DFT results

Sr2Pd4ZnSb3 [P-4m2, tetragonal] by r2SCAN → average QTAIM charge of Sr 1.43 e, average QTAIM charge of Pd -0.70 e, average QTAIM charge of Zn 0.28 e, average QTAIM charge of Sb -0.11 e
Cs3Cu2CdBr9 [P-3m1] by r2SCAN+U+rVV10 → average QTAIM charge of Cs 0.84 e, average QTAIM charge of Cu 0.74 e, average QTAIM charge of Cd 1.06 e, average QTAIM charge of Br -0.56 e
NbPt9Cu2 [P4/mmm, tetragonal] by r2SCAN → average QTAIM charge of Nb 1.75 e, average QTAIM charge of Pt -0.30 e, average QTAIM charge of Cu 0.47 e
Ag3Fe2Br8 [C2/m, monoclinic] by r2SCAN+U+rVV10 → average QTAIM charge of Ag 0.57 e, average QTAIM charge of Fe 1.26 e, average QTAIM charge of Br -0.53 e
MnFe4Al3 [P4/mmm, tetragonal] by r2SCAN → average QTAIM charge of Mn 0.26 e, average QTAIM charge of Fe -0.80 e, average QTAIM charge of Al 0.98 e
Ca2Mn2C2N [C2/m, monoclinic] by r2SCAN → average QTAIM charge of Ca 1.41 e, average QTAIM charge of Mn 0.95 e, average QTAIM charge of C -1.55 e, average QTAIM charge of N -1.62 e
Ba4Zn2Ga3 [C2/m, monoclinic] by r2SCAN → average QTAIM charge of Ba 0.85 e, average QTAIM charge of Zn -0.56 e, average QTAIM charge of Ga -0.77 e
Rb3GdSi2O7 [P63/mmc, hexagonal] by r2SCAN → average QTAIM charge of Rb 0.85 e, average QTAIM charge of Gd 2.23 e, average QTAIM charge of Si 3.31 e, average QTAIM charge of O -1.63 e
TlCaGeCl5 [C2/c, monoclinic] by r2SCAN+rVV10 → average QTAIM charge of Tl 0.77 e, average QTAIM charge of Ca 1.61 e, average QTAIM charge of Ge 1.17 e, average QTAIM charge of Cl -0.71 e
InTi5Se8 [C2/m, monoclinic] by r2SCAN → average QTAIM charge of In 0.71 e, average QTAIM charge of Ti 1.58 e, average QTAIM charge of Se -1.08 e
CsLuAgTe3 [Cmcm] by r2SCAN+rVV10 → average QTAIM charge of Cs 0.77 e, average QTAIM charge of Ag 0.01 e, average QTAIM charge of Lu 1.78 e, average QTAIM charge of Te -0.86 e
Ra2LuPoO6 [Fm-3m, cubic] by r2SCAN → average QTAIM charge of Ra 1.62 e, average QTAIM charge of Lu 2.18 e, average QTAIM charge of Po 2.59 e, average QTAIM charge of O -1.34 e